First-principles data

With r2SCAN+rVV10, we obtain for a free-standing (-101) slab of monoclinic (P21/c) HfO2 with 8 cation layers (relaxed in-plane lattice parameters, as-cut surface areas, clean surfaces) (remark: not checked against measurements) a lower principal in-plane strain from the bulk's lattice (positive if tensile) of -2.37 %, a higher principal in-plane strain from the bulk's lattice (positive if tensile) of 1.39 % and an energy gained by relaxing the in-plane lattice of 22.1 meV per cation.